Simulation summary

[r2SCAN] BaSr₂Zn₃O₆ (space group No. 5): volume per atom = 15.7 Å³/atom
[r2SCAN] Ag₂CoSiO₄ (space group No. 121): volume per atom = 12.8 Å³/atom
[SevenNet-0 (machine-learned potential)] MgSiF₆ (magnesium fluosilicate) (space group No. 225): volume per atom = 12.7 Å³/atom
[HSE06] ordered PbS₀.₂Te₀.₈ (space group No. 160): volume per atom = 43.7 Å³/atom
[PET-OMAD-S (machine-learned potential)] ordered Ga₀.₅Al₀.₅Sb (space group No. 10): volume per atom = 29.3 Å³/atom
[PBEsol] TlAuI₂ (space group No. 12): volume per atom = 39.0 Å³/atom
[vdW-DF-cx] ordered Rb₂S₀.₅Se₀.₅ (space group No. 123), biaxially strained by +1% in the (001) plane: volume per atom = 40.7 Å³/atom
[MS-B86bl] NbMo₂Si₆ (space group No. 21): volume per atom = 13.7 Å³/atom
[HSE06] ordered Mg₀.₂Cd₀.₈Te (space group No. 119): volume per atom = 35.0 Å³/atom
[PET-OMAD-S (machine-learned potential)] KNa₂Cu₃P₂ (space group No. 166): volume per atom = 19.0 Å³/atom
[HSE06] Fr5CuO2Te (space group P4/mmm), -2% biaxial strain in the (110) plane: volume per atom = 39.5 Å³/atom
[PBEsol] Rb2GeClBr3 (space group Immm): volume per atom = 34.0 Å³/atom
[r2SCAN] CaY₃Pt₄Mg₂ (space group No. 5): volume per atom = 21.6 Å³/atom
[r2SCAN] IrRhPt₁₀ (space group No. 139): volume per atom = 15.1 Å³/atom
[SOGGA11] ScHf₂N (space group No. 65): volume per atom = 18.3 Å³/atom
[LDA] RbKSe (space group No. 216): volume per atom = 36.9 Å³/atom
[PBEsol] ZrRhPdAg (space group No. 47): volume per atom = 15.9 Å³/atom
[r2SCAN] Li₂Ba₂ZrSe₄S (space group No. 8): volume per atom = 26.0 Å³/atom
[PET-OMat-S (machine-learned potential)] ordered SrS₀.₂₅Se₀.₇₅ (space group No. 65): volume per atom = 30.4 Å³/atom
[r2SCAN] NbV₃Ni₈ (space group No. 71), biaxially strained by +1% in the (001) plane: volume per atom = 11.9 Å³/atom
[LDA] La2NiSi3 (space group Pmm2): volume per atom = 20.0 Å³/atom
[PET-MAD-S 1.6 (machine-learned potential)] GaAl5N4P2 (space group P3m1): volume per atom = 13.2 Å³/atom
[r2SCAN] Ta3V2 (space group I4/mmm): volume per atom = 16.2 Å³/atom
[r2SCAN] ordered Cs₀.₅Rb₀.₅AsH (space group No. 8): volume per atom = 28.1 Å³/atom
[PET-OMAD-S (machine-learned potential)] ordered InP₀.₂₅Sb₀.₇₅ (space group No. 38): volume per atom = 32.1 Å³/atom
[PBEsol] Be₂Zn₃Se₅ (space group No. 160): volume per atom = 20.2 Å³/atom
[PBEsol] ordered Hg₀.₂Zn₀.₈S₀.₆Te₀.₄ (space group No. 44): volume per atom = 23.6 Å³/atom
[PET-OMat-S (machine-learned potential)] NbTiCN (space group P2/m): volume per atom = 10.6 Å³/atom
[PET-OMat-S (machine-learned potential)] Mn₅Al (space group No. 123): volume per atom = 11.7 Å³/atom
[HSE06] Ta₂CoRu₅ (space group No. 139): volume per atom = 13.9 Å³/atom
[r2SCAN] LaGa₆Zn (space group No. 123): volume per atom = 19.4 Å³/atom
[HISS] CsAu₂PSe₄ (space group No. 23), at 1.5 GPa: volume per atom = 29.1 Å³/atom